Computed values

According to GGA-PBEsol, hcp Co in P63/mmc (spins up-up-down-down) has an average distance from each atom to its closest neighbor of 2.435 Å.
At the GGA-PBEsol level, tetragonal Tl3MnCl5 in I4/mcm shows a magnetization M of 0.6 μB/atom.
At the GGA-PBEsol level, cubic IrAg7 in Fm-3m shows a lowest q = 0 optical phonon frequency ν_opt (minus sign if imaginary) of 81.35 1/cm.
According to r2SCAN meta-GGA, orthorhombic NiVO4 in Imma ((001) biaxial strain, ε = -2.4%) has a magnetization M of 0.2 μB/atom.
At the DFT-LDA level, rhombohedral SrGeF6 in R-3 (remark: doubtful: it relaxed to a cell whose proportions differ from the given one's by over 8%) shows a lowest q = 0 optical phonon frequency ν_opt (minus sign if imaginary) of 98.69 1/cm.
According to DFT-LDA, hexagonal Pd2Ge in P-62m has a mean density of states in a window of roughly ±0.2 eV centred on EF of 0.253 states/eV per atom.
According to r2SCAN meta-GGA, tetragonal Cu2CdO4 in I4_1/a ((001) biaxial strain, ε = -1.5%) has a strain energy of 3.844 meV per atom and an average in-plane stress (σxx + σyy)/2 (tensile > 0) of -3.601 GPa.
At the HSE06 hybrid DFT level, rhombohedral Pb2STe in R3m (ordering with R3m symmetry, 38% of pairs unlike) shows a density ρ of 7.871 g/cm3, an average distance from each atom to its closest neighbor of 3.079 Å, a unit-cell parameter a of 4.407 Å and a c lattice constant of 86.42 Å.
According to vdW-DF2, Ba2MnS3 in Pnma (remark: not the ground state) has a magnetization M of 0.8 μB/atom.
According to TASK, rock-salt SrO in Fm-3m (+1% biaxial strain in the (110) plane) has a hole effective mass (harmonic mean over directions) of 1.023 m_0.
At the DFT-LDA level, rhombohedral Pb4CdS5 in R-3m (remark: doubtful: it includes the strain energy of another functional's geometry) shows a ΔHf of -0.7 eV per atom.
At the GGA-PBEsol level, trigonal Ni2CoCuSn4 in P-3m1 shows a ΔHf of -0.2 eV per atom.
According to PET-OMAD-S (machine-learned potential), monoclinic Zn4S2SeTe in Pm has a volume of 22 Å³/atom.
At the GGA-PBEsol level, rhombohedral Cs2K2CdAsP in R-3m (ordering with R-3m symmetry, 0% of pairs unlike) shows a volume of 41 Å³/atom.
According to LAK, hexagonal K2Pd in P6/mmm has a ΔHf of 0.1 eV per atom.
At the HSE06 hybrid DFT level, Pd3IrGe4 in C2/m shows a volume of 16 Å³/atom.
At the mBJ level, trigonal Rb2AgCrI6 in P-3m1 shows a magnetization M of 0.3 μB/atom.
According to BEEF-vdW, triclinic Pd2CoNiSb8 in P-1 ((001) biaxial strain, ε = -0.75%) has a mean density of states in a window of roughly ±0.4 eV centred on EF of 0.460 states/eV per atom.
At the v2-sregTM level, rhombohedral TiGaO3 in R3c shows a mean density of states in a window of roughly ±0.2 eV centred on EF of 0.610 states/eV per atom, a spin polarization near EF of 99.58 % and a largest atomic spin magnetic moment of 0.862 μB.
At the r2SCAN meta-GGA level, Mg2AgBr5 in Cmcm shows a calculated bandgap of 2.9 eV.
According to DFT-LDA, orthorhombic Fe4Co3Ni in Pmmm has a mean density of states in a window of roughly ±0.2 eV centred on EF of 1.000 states/eV per atom, a spin polarization near EF of -73.59 % and a largest atomic spin magnetic moment of 2.605 μB.
According to optB88-vdW, rhombohedral LaFeO3 (+2% [11-20] uniaxial strain) (remark: doubtful: the cells may differ in a second way, such as a distortion that only some of them made, so their differences needn't come from the stated change) has a calculated bandgap of 0.0 eV.
At the HSE06 hybrid DFT level, monoclinic Sr3Ga2As4 in C2/c ((100) biaxial strain, ε = +0.8%) shows a longest Ga–X distance (X = first-shell neighbor) of 2.556 Å and a strain along the (100) plane normal of -0.522 %.
According to r2SCAN meta-GGA, CdGaSbS in R3m has a ΔHf of -0.5 eV per atom.